Simulation summary

At the r2SCAN+rVV10 level, monoclinic C2H3AgN4 in C2/c shows a bulk/shear modulus ratio of 3.66, a longitudinal acoustic velocity of 3.96 km s⁻¹, a transverse speed of sound of 1.77 km s⁻¹, an average sound velocity of 2.00 km s⁻¹, a Debye temperature (Θ_D) of 276 K and a minimum lattice thermal conductivity of 0.90 W/mK. At the r2SCAN level, tetragonal Ba1 Ir1 P2 Ru1 in I-4m2 shows a g(E_F) of 0.33 per eV per atom.